According to harmonic transition-state theory on RPBE//rev-vdW-DF2, the reaction Ir(CH2CHCHCH2)(Cp)* → Ir(CH2CHCHCH2)* + (Cp)* on Ir(211) precovered with 5.5 H per nm² (1.82 nm² surface supercell) (remark: the barrier may be far too high, as the path may not begin at the reactant's lowest pose; DFT didn't follow the whole path; may be too fast, as any rise to the separated fragments isn't counted) has a log10 of the forward rate constant in s⁻¹ (200 °C) of -8.1, a log10 of the forward rate constant in s⁻¹ (300 °C) of -4.6, a log10 of the forward rate constant in s⁻¹ (400 °C) of -2.1 and a log10 of the reaction probability per collision from the gas (300 °C, if the layer doesn't block it) of -13.0.

According to ωB97M-V/SMD//B3LYP-D4, TS1 for HF-induced cleavage of the Si-Si bond of the Si cluster model Si(SiH₃)(OH)₂-SiH₃ in water (2 further explicit waters, etchant at 1 mol/L, associative path; at this point: Si-F forms and 2 H transfers) has a Si-Si Wiberg bond order (bond to the leaving group) of 0.92, an intrinsic atomic orbital charge on the central Si of 1.12 e, an intrinsic atomic orbital charge on the leaving Si of 0.33 e and a Si-F Wiberg bond order (forming bond) of 0.31.

At the rev-vdW-DF2//r2SCAN+rVV10 level, the removal of one surface atom as GaF3(g) on F-substituted a-InGaZnO₄ (initially bare, 3.4 O nm⁻² replaced, 2 F for each) (surface unit cell of 1.16 nm²) (remark: not checked against measurements; a rebuilt layer, which a real surface needn't reach; an upper bound; one patch of a glass that a learned potential made) shows a removal energy (at the easiest site found, with any ligands taken from the surface) of 5.33 eV.

According to HSE, a defect pair of a scandium substitutional on silicon and a missing silicon atom (ScSi–VSi) in 4H-carborundum (P6₃mc, no. 186) (kk configuration on Si sites, total magnetic moment 2 μ_B for q = -1 and 3 μ_B for q = -2, metastable configuration for q = -2) (remark: the same atoms are lower as another defect; the spin is unsure; the pair isn't bound at some charges) has a mass-weighted displacement ΔQ between the charge states (-1/-2) of 3.91 amu^½ Å and a largest displacement of an atom between the charge states (-1/-2) of 0.68 Å.

At the rev-vdW-DF2 level, the reaction H2* → 2 H* on Ru(10-15) precovered with 1.8 chd per nm² (1.69 nm² cell, chd: 1,3-cyclohexadiene) (remark: this method missed its lab check on clean surfaces' barriers; an adsorbed state may be short-lived; it may split as it lands) shows an activation barrier from the adsorbed reactant of 0.01 eV.

At the HSE06-D3//r2SCAN+rVV10 level, ZrCl4 adsorbed on Si(100)-(2×1), with one Br on each dimer atom (coverage 0.85 per nm², intact) (remark: not checked against measurements) shows an adsorption energy (negative if bound) of -0.50 eV.

According to r2SCAN+rVV10, a surface Hf atom (bonded to 6 O, and to N of the adsorbate; 1.5 Å below the adsorbate-free surface's top heavy atom) beside the adsorbed product of the step O-H* + SiH2(NEt2)2 → O-SiH2(NEt2)* + HNEt2 on hydroxylated m-HfO₂(1̄11) slab with 2.3 singly coordinated and 2.3 bridge-bonded OH groups per nm² of surface (0.76 nm⁻² coverage) (remark: the product may have lower forms) has a shortest bond length Hf-O of 2.07 Å, a longest bond length Hf-O of 2.21 Å and a bond length Hf-N (to the adsorbate) of 2.62 Å.

According to G0W0@ωB97X-D3(BJ)//ωB97X-D3(BJ), gaseous ZnMeF (name: fluoro(methyl)zinc) (remark: not checked against measurements) has a binding energy of occupied level 8 (counted from the highest, with levels of like energy grouped) of 34.3 eV.

According to r2SCAN-D4/SMD//B3LYP-D4, the aqueous oxidation of the Si-Si bond of Si(OH)3-SiH(SiH3)2 (a cluster model of silicon) by H2O2 (3 further explicit waters, etchant at 1 mol/L, multistep oxidation) (remark: this method missed its lab check; the change with temperature is unreliable) has a log10 of the Eyring rate per bond in s⁻¹ (80 °C, 1 mol/L of etchant) of 2.0.

At the GGA-PBEsol level, perovskite BaZrO₃ with 2 Y substituting for Ba and 1 Ba vacancy per 8 formula units (energetically lowest arrangement found, zero-stress geometry, Pmm2, pseudocubic a ≤ b ≤ c (a shortest, c longest)) (remark: not checked against measurements) shows a lattice constant a of 4.109 Å, a lattice constant b of 4.111 Å, a lattice constant c of 4.129 Å, a volume per formula unit of 69.74 Å³ and a mean bond angle at the anions that join octahedra of 159.1 degrees.

At the LAK with a full core hole on r2SCAN geometries level, an O atom (neighbours Ga at 1.80 Å (which has 4 O), Ga at 1.86 Å (5 O), In at 2.33 Å (6 O); 2.6 Å from the defect) at an O vacancy (charge 0; the missing O was bonded to 3 Ga; nearest metals Ga at 1.6 Å, Ga at 2.0 Å, Ga at 2.1 Å, In at 3.3 Å and Ga at 3.4 Å) in non-crystalline In-Ga oxide of metal composition In:Ga = 1:2 (broadening = 1 eV, energy calibrated to expt. ZnO peak) (remark: not checked against measurements; a learned potential made the glass; includes a lasting rearrangement of the glass) shows a peak cross-section of the O K-edge absorption (1st of 2 peaks) of 0.87 Mb and a peak cross-section of the O K-edge absorption (2nd of 2 peaks) of 0.80 Mb.

According to r²SCAN, an unsupported (111) film with a thickness of 0.64 nm, made of triniobium aluminide (Nb₃Al) (Pm3̄n, no. 223) (9-layer slab, Al-terminated on both sides) (remark: this method missed its lab check on elements' work functions) has a work function of 3.93 eV.

At the DD-PBE0 on HSE06 geometries level, a defect pair of a lithium substitutional on gallium and a manganese substitutional on gallium (LiGa–MnGa) in gallium mononitride (GaN) (charge +1, spin 1/2, about Cs symmetry, nucleus: Ga with 4 N at 1.92 to 2.00 Å, 3.17 Å from the atom with the most spin, mean of 2 alike) (remark: the ground state is unsure; may not be the lowest state of this charge; may be spin-contaminated) shows a quadrupole coupling eQVzz/h of ⁶⁹Ga of 24.4 MHz and a net spin on the atom (in its Voronoi cell) of 0.011 electrons.

At the r2SCAN+rVV10 level, the band of the bend of OH bonded to two Al (mixed with the Mo-F stretch of F bonded to Mo; the 4th highest in wavenumber of 4 such; one mode per cell) at the reacting site after the step O-H* + MoF6 → O-MoF5* + HF on hydroxylated α-Al₂O₃(0001) (15.3 bridging OH/nm²) (1.4 nm² supercell) (remark: not checked against measurements; the product may have lower forms; less sure, as it couples to atoms that were held) shows an infrared intensity (per cell, field normal to the surface) of 0.2 km/mol.

At the r2SCAN on HSE06 geometries level, a defect pair of a gallium substitutional on tin and an antimony substitutional on tin (GaSn–SbSn) in rutile tin(IV) oxide (P4₂/mnm, no. 136) (charge +1, spin 1/2, about Cs symmetry, nucleus: Sn with 6 O at 2.07 Å, 4.66 Å from the atom with the most spin) shows a net spin on the atom (in its Voronoi cell) of -0.001 electrons.

At the PBEsol on r2SCAN geometries level, vacancy-mediated migration of iron in niobium(III) nitride (NbN) (P6̄m2, no. 187) (Nb-site substitutional–vacancy pair, vacancy also on the Nb site) (remark: not checked against measurements; activation energies built on it missed their lab check) shows a migration barrier (within the (001) plane) of 2.50 eV, a upper bound on the migration barrier (in all three dimensions) of 3.52 eV and a top of the highest hop in which the guest moves (above the lowest guest-vacancy pair) of 1.60 eV.